PET-OMat-S (machine-learned potential) gives the (110) surface of Cs2Ni3Te4 (space group Fmmm) (5.7 Å thick) a surface energy γ of 0.44 J m⁻².

r²SCAN predicts that a neutral Mg-on-Ca antisite in Ca4Mg (space group I4/m) (25-atom cell, Ca-rich) has an E_form of 0.25 eV.

optB86b-vdW gives the (11-20) surface of Cd4MgSe2Te3 (space group R3m) (8.9 Å thick) a theoretical direct gap E_g,dir of 1.415 eV.

HSE06 gives the (010) surface of Ba3In4Ge2 (space group C2/m) (7.1 Å film) a theoretical bandgap energy of 0.00 eV.

HSE06 gives I substituting for Te (site 3 of 6) in a sheet of SnSb3Te6 (1 in 12) (remark: doubtful) a DOS within ~0.4 eV of E_F of 0.292 states/eV per atom.

r2SCAN+D3(BJ)-ATM predicts that Rh-site Ru (Ru_Rh) in CuInPdRh (space group F-43m) (1 in every 8 substituted) has a DOS within ~0.4 eV of E_F of 0.438 states/eV per atom.

r2SCAN+SOC gives Sn-site Ga (Ga_Sn) in MgSnTe4Tl2 (space group I-42m) (1 in every 4 substituted) (remark: doubtful: it includes the strain energy of another functional's geometry) a ΔE_sub of 0.22 eV.

LDA predicts that the (010) surface of K2AgAuS2 (space group C2/m) (12.6 Å film) (remark: doubtful: it includes the strain energy of another functional's geometry) has a surface energy γ of 0.27 J m⁻².

mBEEF gives AuCu5 (space group Cmmm) a theoretical bandgap energy of 0.00 eV.

HSE06 gives Si6V2W (space group C222) a DOS within ~0.4 eV of E_F of 0.276 states/eV per atom.

r²SCAN gives the (001) surface of Cu2OTi3 (space group P4_132) (6.6 Å thick) a ⟨d_NN⟩ of 2.129 Å, a height difference between the highest and lowest nuclei in the film of 5.782 Å and a shortest interatomic contact of 1.896 Å.

optPBE-vdW predicts that Cl4Cs2I2Te (space group I4/mmm) has a m_e* of 0.50 m0.

PBEsol gives the (100) surface of AuCuInPt (space group I-4m2) (4.0 Å thick) (remark: doubtful) a WF of 4.52 eV.

LDA gives a (010) film of Ga3Al2NP4 (about 8 Å thick (on the ordered crystal's own axes), with Sb for the outermost P) an ionization energy of 5.01 eV.

SevenNet-0 (machine-learned potential) gives BaLiCuAs2 (space group P4/nmm) a mean atomic volume of 21.2 Å³ per atom.

HSE06 gives the (100) surface of Ir2MgTi2 (space group P4/mbm) (11.1 Å thick) a WF of 3.93 eV.

r2SCAN+rVV10 gives In-site Pb (Pb_In) (site 2 of 2) in GaIn2P3 (space group R3) (1 in every 16 substituted) a ΔE_sub of 1.86 eV.

r²SCAN gives MoRhTi3 (space group Cmcm) a lattice parameter along the a axis of 4.412 Å, a unit-cell parameter b of 15.74 Å, a lattice constant c of 4.438 Å, a density ρ of 7.381 g cm⁻³, a ⟨d_NN⟩ of 2.653 Å and a shortest interatomic contact of 2.630 Å.

HISS predicts that the (110) surface of MnGaB (space group Cmmm) (11.1 Å film) has a theoretical bandgap energy of 0.00 eV.

r2SCAN+D3(BJ) gives HfSe6SnTa (space group R3) a DOS within ~0.4 eV of E_F of 0.230 states/eV per atom and a ΔH_mix relative to Hf2TaSe6 (R-3) and Sn2TaSe6 (R-3) of 6.193 meV per atom.

PBEsol predicts that the neutral In self-interstitial (In_i) in In3La9O2 (space group P-3m1) (28 atoms per supercell) has a DOS within ~0.4 eV of E_F of 0.938 states/eV per atom.

HISS gives BaCs2I4 (space group C2/m) a theoretical direct gap E_g,dir of 4.926 eV.

PET-MAD-S 1.6 (machine-learned potential) predicts that Ag4In (space group I4/m) has a single-crystal elastic constant C44 of 35.42 GPa and a ν_VRH of 0.369.

mBEEF predicts that the (110) surface of Mg2NiAg (space group P4/mmm) (10.8 Å film) has a DOS within ~0.2 eV of E_F of 0.459 states/eV per atom.

HSE06 gives PtCoRh4Al6 (space group Amm2) (remark: doubtful: it includes the strain energy of another functional's geometry) a ΔH_f of -1.14 eV per atom.

PBEsol predicts that a neutral Ni-on-Al antisite (Ni_Al) (next to 6 Al, 2 Cu, 2 Ni and 4 Pt) in Al6CuNi3Pt2 (space group Amm2) (24 atoms per supercell) has a DOS within ~0.4 eV of E_F of 0.417 states/eV per atom.

optB88-vdW predicts that the (11-20) surface of AsHf4PSb2 (space group P-3m1) (9.5 Å thick) has a DOS within ~0.2 eV of E_F of 0.431 states/eV per atom.

r²SCAN predicts that the (100) surface of CrKLiO4 (space group I-4) (13.8 Å thick) has a theoretical direct gap E_g,dir of 3.250 eV.

TASK gives a nanosheet of HfPt4S2Se8 (remark: doubtful) an electron affinity (EA) of 4.32 eV.

r2SCAN+D4+SOC gives Te-site I (I_Te) (next to 2 Cd and 2 Zn) in Cd3S2Te2Zn (space group Pmm2) (1 in every 8 substituted) (remark: doubtful: it includes the strain energy of another functional's geometry) a ΔE_sub of 0.91 eV.

TM predicts that Sb2Se3 (space group C2/m) has a theoretical bandgap energy of 0.15 eV. Measurements on Sb2Se3 (orthorhombic, Pnma) find a band gap of 1.2 eV (0 K, approximate).

BLYP predicts that Mg-site Cu (Cu_Mg) in AgAuMg2 (space group P4/mmm) (1 in every 16 substituted) has a DOS within ~0.4 eV of E_F of 0.273 states/eV per atom.